tetragonal Ag3Au4Pd (space group I4/mmm) was studied in v2-sregTM, where its density of electronic states g(E) within roughly 0.2 eV on either side of the Fermi level equals 0.314 states/eV per atom.
Within DFT (r2SCAN), Y4Ni2ZnGa (space group R-3m) is found to have a density of electronic states g(E) within roughly 0.2 eV on either side of the Fermi level of 0.623 states/eV per atom, a G_VRH of 34.49 GPa, an E_VRH of 90.20 GPa, a stiffness matrix element C11 of 124.9 GPa, a stiffness matrix element C12 of 55.70 GPa and a stiffness matrix element C13 of 54.29 GPa.